First-principles data

reaction HI* + O* → OH* + I* on Si-terminated ZrSi2(021) (axes c < a < b) by harmonic transition-state theory on RPBE//rev-vdW-DF2 → base-10 logarithm of the per-site forward rate constant in s⁻¹ at 200 °C and unit coverages 10.2, base-10 logarithm of the per-site forward rate constant in s⁻¹ at 300 °C and unit coverages 10.6, base-10 logarithm of the per-site forward rate constant in s⁻¹ at 400 °C and unit coverages 10.8, log₁₀(k_−1/s⁻¹), reverse step, per site with θ = 1 for each reacting adsorbate, T = 300 °C -0.1
amorphous Si3N4 substrate covered with NH2 at 4.3 per nm² and NH at 4.3 per nm², etch step (*N)2Si(OH)2 + H2O(g) → (*N)Si(OH)3 + *NH (H2O breaking the Si-N back bond; once the site has reacted with 1 H2O), at the Si that starts bonded to O at 1.65, O at 1.66, N at 1.74 and N at 1.74 Å, whose 1.74 Å bond breaks, 1.16 nm² cell by HSE06-D3(BJ)//r2SCAN+rVV10 (remark: not checked against measurements; one patch of a glass that a learned potential made; one site of one small amorphous model; the surface is metastable, as it has a lower form) → binding energy of the reactant to the surface (negative if bound) -0.70 eV, energy of reaction from isolated reactants to product at the most favorable site sampled -1.38 eV